DFT results

Formula, Space group, System, Theory, Remark, Result
corundum-type gallium(III) oxide, -, "Pt incorporated on the Ga sublattice, with the pure elements as reservoirs", r²SCAN with HSE06 band edges, not checked against measurements, formation energy with Fermi level in mid gap 3.93 eV; most stable charge with Fermi level in mid gap 1 e
InGaZnO4, P2/m, "Al on Ga's site next to interstitial O, Ga and Zn ordered in rows, charge +1, spin 1/2, about Cs symmetry, nucleus: Al with 5 O at 1.81 to 1.95 Å, part of the defect, 1.95 Å from the atom with the most spin", HSE06, -, quadrupole coupling eQVzz/h of ²⁷Al 1.81 MHz; field-gradient asymmetry η 0.18; net spin on the atom (in its Voronoi cell) -0.002 electrons; net s spin on the atom (in its PAW sphere) -0.001 electrons; net p spin on the atom (in its PAW sphere) -0.002 electrons